DFT results

Compound, Space group, System, Theory, Strain normal to the (11-20) plane [%]
W2MoReS8, P3m1, "biaxial ε∥ = +0.8%, (11-20) plane", PBE+D3(BJ), -0.168
Mg2CdZnO4, P3m1, +2.4% biaxial strain in the (11-20) plane, PBE, -2.300
HfMoN2, P-3m1, "biaxial ε∥ = -0.8%, (11-20) plane", r2SCAN, 0.607
Nb5N6, P63/mcm, +2% biaxial strain in the (11-20) plane, r2SCAN, -1.278
shandite-type Ni3Sn2S2, R-3m, "biaxial ε∥ = +2%, (11-20) plane", PBEsol, -1.790
FeBC, P63mc, -0.5% biaxial strain in the (11-20) plane, PBE, 0.124
MgCdSn2O6, R3, -0.75% biaxial strain in the (11-20) plane, PBE, 0.566
Hf2AuAl3, R-3m, "biaxial ε∥ = +2.4%, (11-20) plane", LDA, -1.413
hexagonal NiSe, P6_3/mmc, "biaxial ε∥ = +2%, (11-20) plane", LDA, -2.389
GaAl2P3, P3m1, "biaxial ε∥ = -1%, (11-20) plane", PBEsol, 0.652
Y2ScInN4, R3m, "biaxial ε∥ = +1.2%, (11-20) plane", PBEsol, -0.681
TlInS2-III, -, "biaxial ε∥ = +1%, (11-20) plane", PBEsol, -0.808